Calculated properties

When rock-salt LiCl in Fm-3m (+0.8% biaxial strain in the (110) plane) is calculated with PBE+D2, the hole conductivity effective mass (directional harmonic mean) is 1.143 m_0. When Zn2Ge2AsP3 in C2 (at 3 GPa) is calculated with r2SCAN, the maximum first-shell As–neighbour separation r<sub>max</sub> is 2.414 angstrom and the relative volume variation is -3.374 %.